{"compound": "As3 Ga6 In1 Sb4", "space_group": "R3m", "method": "DFT-PBEsol", "volume per atom [A^3/atom]": 26.9}
{"compound": "C2H5N7O4", "space_group": "P21/c", "system": "at 1 gigapascals", "method": "r2SCAN+D3(BJ)", "calculated band gap [eV]": 2.48}
{"compound": "Ga1 In1 O6 Sc2", "space_group": "R3", "system": "+1.5% uniaxial deformation along [11-20]", "method": "MACE-MPA-0 (machine-learned potential)", "volume per atom [A^3/atom]": 11.9}
{"compound": "Pb1 S1 Se1 Zn1", "space_group": "R3m", "system": "at 1 gigapascals", "method": "r2SCAN+rVV10", "harmonic mean of the directional hole effective masses [mₑ]": 0.421}
{"compound": "Cd4 Sb2 Se1", "space_group": "I4/mmm", "method": "DFT-r2SCAN", "calculated density [g/cm3]": 6.195, "mean distance to the closest neighbouring atom [Å]": 2.688, "unit-cell edge length a [Å]": 5.411, "unit-cell edge length c [Å]": 14.14, "mean Se-site bond distance (CN = 6) [Å]": 2.692}
{"compound": "Co3 Ni1 Si4 Ta2", "space_group": "C222", "method": "DFT-r2SCAN", "total magnetic moment per atom [μB/atom]": 0.08}
{"compound": "Ca1 Cu2 Se3 Si1 Te1", "space_group": "Ama2", "method": "DFT-PBEsol", "total energy with respect to the Cm configuration with 54% unlike-atom pairs [meV/atom]": 13.98}
{"compound": "Co5 Ir1 Pt2", "space_group": "Amm2", "method": "DFT-r2SCAN", "remark": "doubtful: two programs disagree under PBEsol", "density of states within about 0.2 eV of the Fermi energy [states/eV per atom]": 0.524}